DFT results

## AgHF₂ (silver hydrogen difluoride) [R3̄m, #166], neutral fluorine monovacancy, 52-atom cell
DFT (PBEsol) results
net spin moment of the cell: 1 μB
largest spin moment on one atom: 0.207 μB

## WMo3Se8 [Pmm2], Fe substituting for Mo (site 2 of 3), 1 in 6
DFT (PBE) results
net spin moment of the cell: 2 μB
largest spin moment on one atom: 2.020 μB